DFT (r2SCAN) gives Ir2InB2 (I4/mmm) a computed band gap of 0.0 eV.
hybrid DFT (HSE06) predicts that Ba3ZnTa2O9 (P-3m1) has a computed band gap of 5.0 eV.
DFT (r2SCAN) predicts that FeIr4Al5 (P4/mmm) has a computed band gap of 0.0 eV.
DD-r2SCANH gives magnesium carbodiimide (R-3m) a computed band gap of 6.6 eV.